DFT results

At the r²SCAN with HSE06 band edges level, Au on Si's site in HfSiO4 (space group I41/amd) shows a maximum stable charge state of 1 e and a lowest stable charge state of -3 e.
According to r²SCAN+rVV10 with HSE06 band edges, the Fe$_{i}$ defect in rhombohedral antimony tritelluride (remark: a lower state may be missing; a further charge may be stable; a charge may not be stable; this method missed its lab check) has a maximum stable charge state of 2 e.
At the DD-RSH-CAM level, the Ti$_{C}$ defect in silicon carbodiimide nitride (Si$_{2}$CN$_{4}$) (space group Aea2) (remark: a further charge may be stable; the carriers may be the host's own; a charge may not be stable; this method missed its lab check) shows a maximum stable charge state of 2 e and a lowest stable charge state of -4 e.
At the DFT-HSE06 level, C on Zn's site in Zn4SeS3 (space group P-43m) (an ordered alloy) shows a maximum stable charge state of 2 e and a lowest stable charge state of -2 e.
According to r²SCAN with HSE06 band edges, Co on Dy's site in Dy2O3 (space group Ia-3) (on the 8a site with 6 O neighbours at a mean 2.28 Å) (remark: a further charge may be stable; this method missed its lab check) has a maximum stable charge state of 2 e and a lowest stable charge state of -2 e.
According to DD-RSH-CAM, the Be$_{Ge}$ defect in quartz-type germanium oxide (remark: the carriers may be the host's own; a charge may not be stable) has a maximum stable charge state of 4 e.
At the DFT-HSE06 level, interstitial Ni in Ga3AlP4 (space group P-43m) (an ordered alloy) (remark: a lower state may be missing; this method missed its lab check) shows a maximum stable charge state of 1 e and a lowest stable charge state of 0.00 e.
At the r²SCAN with HSE06 band edges level, the Al$_{Zn}$ defect in ZnMgO$_{2}$ (space group Pmc2$_{1}$) (an ordered alloy) (remark: a further charge may be stable; this method missed its lab check) shows a maximum stable charge state of 1 e and a lowest stable charge state of 0.00 e.
At the DFT-HSE06 level, the Pd$_{Al}$ defect in Al$_{3}$GaP$_{4}$ (space group P-43m) (an ordered alloy) shows a maximum stable charge state of 1 e and a lowest stable charge state of -2 e.
According to DD-RSH-CAM, the Bi$_{Zn}$ defect in Zn$_{7}$MgSe$_{8}$ (space group F-43m) (an ordered alloy, on the 4b site with 4 Se neighbours at a mean 2.47 Å) (remark: a charge may not be stable; a lower state may be missing; a further charge may be stable) has a maximum stable charge state of 2 e.
According to DD-RSH-CAM, the Ag$_{i}$ defect in Ge$_{4}$SeS$_{3}$ (space group P-1) (an ordered alloy) (remark: a lower state may be missing; this method missed its lab check) has a maximum stable charge state of 1 e and a lowest stable charge state of -1 e.
At the r²SCAN with HSE06 band edges level, the Pt$_{i}$ defect in FeSi-type ruthenium monosilicide (space group P2$_{1}$3) (remark: a lower state may be missing; this method missed its lab check) shows a maximum stable charge state of 1 e.